DFT results

Within HSE06, S on the O site neighboring Sn on the Hf site in monoclinic HfO₂ (charge +1, spin 1/2, on the O site with 3 Hf at a mean 2.08 Å, about C1 symmetry, nucleus: O with 4 Hf at 2.15 to 2.24 Å, 2.84 Å from the atom with the most spin) (remark: this charge is never the stable one) is found to have a net p spin on the atom (in its PAW sphere) of 0.031 electrons. La on the Al site neighboring La on the Al site in α-Al₂O₃ (charge -1, spin 1/2, about C1 symmetry, nucleus: O with 4 Al at 1.87 to 2.04 Å, 3.04 Å from the atom with the most spin) was studied in HSE06, where its net p spin on the atom (in its PAW sphere) equals 0.003 electrons. C on the N site neighboring Mg on the Al site in wurtzite AlN (P6₃mc) (charge -1, spin 1/2, about C3v symmetry, nucleus: N with 4 Al at 1.88 to 1.92 Å, 2.94 Å from the atom with the most spin, mean of 3 alike) was studied in HSE06, where its net p spin on the atom (in its PAW sphere) equals 0.027 electrons.